Calculations on RuAg2TlCl6 (space group R-3, #148) with r2SCAN+rVV10 yield a m_h (∥ ab) of 2.6 m_0 and a hole effective mass along c of 8.6 m_0.
Calculations on AgFr5O2Se (space group P4/mmm, #123) with r2SCAN+rVV10 yield a 4d orbital population per Ag atom (occupied states) of 9.6, a band center ε_4d − E_VBM of occupied Ag states of -3.76 eV, a 2p orbital population per O atom (occupied states) of 5.3, a band center ε_2p − E_VBM of occupied O states of -1.46 eV, a 4p orbital population per Se atom (occupied states) of 5.3 and a band center ε_4p − E_VBM of occupied Se states of -1.02 eV.
Calculations on C12H16BrNO3 (space group P-1, #2) with r2SCAN meta-GGA yield an E_g (r2SCAN, no SOC) of 3.88 eV.
Calculations on Cu2C4N2H4SI2 (space group P-1, #2) with HSE06 hybrid DFT yield a calculated smallest direct gap of 1.99 eV, a calculated band gap with SOC of 1.88 eV and a calculated lowest direct energy gap with spin–orbit effects of 1.89 eV.
Calculations on Nb4Ag2O11 (space group R-3c, #167) with r2SCAN meta-GGA yield a formation energy per atom of -2.41 eV atom⁻¹.
Calculations on TcAgSr2O6 (space group P2_1/c, #14) with r2SCAN shifted to the HSE06 gap yield a refractive index extrapolated to infinite wavelength of 2.87, an ε_∞ of 8.25, an optical constant n at 589 nm of 2.75, an optical birefringence (λ → ∞) of 0.286, an optical birefringence at 589 nm of 1.294 and a direct-transition absorption onset at α = 1 × 10⁴ cm⁻¹ of 1.37 eV.
With r2SCAN+rVV10, we obtain for C36H30Cl4O2P2Ti (space group P-1, #2) a mean atoms-in-molecules (AIM) basin volume for Ti of 7.7 Å3, a mean atoms-in-molecules (AIM) basin volume for H of 6.8 Å3, a mean atoms-in-molecules (AIM) basin volume for C of 12.0 Å3, a mean atoms-in-molecules (AIM) basin volume for P of 5.0 Å3, a mean atoms-in-molecules (AIM) basin volume for O of 15.2 Å3 and a mean atoms-in-molecules (AIM) basin volume for Cl of 32.1 Å3.
With r2SCAN shifted to the HSE06 gap, we obtain for NpGaBa2O6 (space group Fm-3m, #225) a direct contribution to the absorption coefficient at 589 nm of 0.00 per μm and a photovoltaic efficiency limit of a 0.5 μm film from direct optical transitions of 4.1 %.
With r2SCAN meta-GGA, we obtain for Au5ZrMg4 (space group P4/mmm, #123) a Zr-site μ_spin magnitude (incl. SOC) of 0.46 μB and a total m_s (with SOC) of 0.73 μB per formula unit.
Calculations on NiTl2Cl2F2 (space group C2/m, #12) with r2SCAN+U+rVV10 yield an avg. Bader charge (Tl) of 0.81 e, an avg. Bader charge (Ni) of 1.30 e, an avg. Bader charge (Cl) of -0.68 e and an avg. Bader charge (F) of -0.78 e.
Calculations on ZrTi2Al3 (space group Cmmm) with r2SCAN meta-GGA yield a calculated band-gap energy of 0.00 eV.
Calculations on Ta8Ba20O39 (space group C2, #5) with r2SCAN meta-GGA yield a calculated band gap with SOC of 0.00 eV.
Calculations on UCo2Zn20 (space group Fd-3m) with r2SCAN meta-GGA yield a μ_0M_s of 0.071 T and a P(E_F) of 17 %.
With r2SCAN meta-GGA, we obtain for ZnPd3Ba4 (space group Pmm2, #25) a bulk modulus B of 27 GPa.
Calculations on IrNi9Ta2 (space group P-1, #2) with r2SCAN meta-GGA yield a formation energy per atom of -0.16 eV atom⁻¹.
Calculations on Sn12La3Ca (space group P4/mmm, #123) with r2SCAN meta-GGA yield a reflectivity at 450 nm of 68 %, a reflectivity at 550 nm of 73 %, a reflectivity at 633 nm of 75 % and a reflectivity at 650 nm of 76 %.